First-principles data

rev-vdW-DF2 predicts that an Nb atom at an interstitial site inside a suspended 2H-WS2 monolayer (remark: the same atoms are lower as another defect; not checked against measurements) has a neutral defect formation energy referenced to bcc Nb of 5.04 eV.